Formula & Case & Method & Remark & Quadrupole coupling C_Q of ⁶⁷Zn [MHz] & Field-gradient asymmetry η \\
\hline
low-density a-InGaZnO$_{4}$ model with ρ = 5.24 g·cm⁻³ & Zn atom (bonded to 4 O; to 3 O without the defect; 2.45 Å from the defect) at interstitial H (charge -1; as a hydroxyl; nearest metals Zn at 2.5 Å, In at 2.5 Å, In at 2.6 Å, Zn at 2.6 Å and In at 3.6 Å) & r²SCAN & such values missed their lab check; a learned potential made the glass; metals trap two of the electrons, and in HSE06 such forms are almost never as stable as charge +1; includes a lasting rearrangement of the glass & -12.4 & 0.57 \\